{"compound": "low-density amorphous structure of InGaZnO4 at 4.75 grams per cubic centimetre", "system": "Ga atom (bonded to 4 O; 3.81 Å from the defect) at interstitial H (charge -1; as a hydroxyl; nearest metals Zn at 2.4 Å, In at 2.7 Å, In at 2.8 Å, Zn at 2.9 Å and In at 2.9 Å)", "method": "r²SCAN", "remark": "not checked against measurements; a learned potential made the glass; metals trap two of the electrons, and in HSE06 such forms are almost never as stable as charge +1; includes a lasting rearrangement of the glass; without the cell's charged background, about 0.2 eV higher per unit of positive charge; with the core hole its sign may differ", "Ga 1s binding energy shift without final-state effects, relative to the Ga average in the defect-free film [eV]": -0.18, "defect-induced initial-state shift in the Ga 1s binding energy of the same atom [eV]": -0.29}